* a Si dangling bond (backed by three C) near the interface of SiO2 on the polar faces of 4H-SiC (model 3), 0.6 Å into the 4H-SiC from interface 1, the Si face, (0001), of 4H-SiC against SiO2, total charge -1, reaction: Si-H + H in a bond of the channel → bare Si + H2: r2SCAN + transition-state theory with a kT/h prefactor (remark: one path at one site in one model; the bonds that change differ from those named; the same calculation in HSE06 missed its lab check) lg(k_f/s⁻¹), ZPE-corrected, at 125 °C -5.6, lg(k_f/s⁻¹), ZPE-corrected, at 400 °C 2.2, zero-point-corrected log10 of the reverse reaction rate in s⁻¹ at 125 °C 0.8, zero-point-corrected log10 of the reverse reaction rate in s⁻¹ at 400 °C 6.0
* an O vacancy near the interface of orthorhombic HfO2(100) on amorphous SiO2, 5.0 Å into the amorphous SiO2 from interface 1, total charge +1, reaction: Si-H-Si → Si-Si + H on a nearby anion: r2SCAN + transition-state theory with a kT/h prefactor (remark: one path at one site in one model; may include a change elsewhere in the stack; not checked against measurements) lg(k_f/s⁻¹), ZPE-corrected, at 125 °C -5.6, lg(k_f/s⁻¹), ZPE-corrected, at 400 °C 2.2
* near-interface N dangling bond with two Si back bonds for Si3N4 on polar-oriented Al0.25Ga0.75N, 2.7 Å into the amorphous Si3N4 from interface 1, the metal face, (0001), of Al0.25Ga0.75N against Si3N4, total charge +1, reaction: among the atoms of N-H + H on an anion, a step that breaks Al-H, N-H and N-H and forms H-H and N-H: HISS + transition-state theory with a kT/h prefactor (remark: one path at one site in one model; a more direct path may be much lower; not checked against measurements) lg(k_f/s⁻¹), ZPE-corrected, at 125 °C -17.7, lg(k_f/s⁻¹), ZPE-corrected, at 400 °C -5.0, zero-point-corrected log10 of the reverse reaction rate in s⁻¹ at 125 °C -17.6, zero-point-corrected log10 of the reverse reaction rate in s⁻¹ at 400 °C -4.9
* O vacancy close to the Si(001)/HfSiO4 interface, 0.9 Å into the amorphous HfSiO4 from interface 1, the upper (001) face of Si against HfSiO4, total charge +1, reaction: among the atoms of Si-H-Si, a step that breaks Si-H and forms Si-Si, O-Hf and O-H: r2SCAN + transition-state theory with a kT/h prefactor (remark: one path at one site in one model; a more direct path may be much lower; not checked against measurements) lg(k_f/s⁻¹), ZPE-corrected, at 125 °C -3.5, lg(k_f/s⁻¹), ZPE-corrected, at 400 °C 3.4, zero-point-corrected log10 of the reverse reaction rate in s⁻¹ at 125 °C -3.8, zero-point-corrected log10 of the reverse reaction rate in s⁻¹ at 400 °C 3.3